DFT results

## amorphous InGaZnO4 with a low mass density of 5.53 g cm⁻³, In atom (with a share of the trapped electrons; neighbours O at 2.14, 2.20, 2.20 and 2.47 Å; nearest metal Ga at 2.60 Å; 1.71 Å from the defect) at an O vacancy (charge 0; the missing O was bonded to 1 In and 2 Ga; nearest metals Ga at 1.5 Å, In at 1.7 Å, Ga at 2.5 Å, Zn at 3.3 Å and In at 3.4 Å)
LAK on r2SCAN geometries results
remark: such values missed their lab check, which had only other elements; a learned potential made the glass
¹¹⁵In nuclear quadrupole coupling constant (C_Q): 370 MHz
asymmetry parameter η of the electric field gradient tensor: 0.35